crystal & symmetry & method & result \\
\hline
CuBr & P42/m & PBE+D3 & total magnetic moment per atom 0.00 μB per atom \\
Ba$_{2}$Fe$_{6}$O$_{11}$ & C2/m, No. 12 & r2SCAN+U & ΔH$_{f}$ -1.99 eV/atom \\
TlSrHfTaO$_{6}$ & F-43m, No. 216 & HSE06 & calculated VBM–CBM gap 2.83 eV \\
BaPb$_{2}$(CO$_{3}$)$_{2}$F$_{2}$ & R-3m, No. 166 & r2SCAN+rVV10 & ΔH$_{f}$ -2.18 eV/atom \\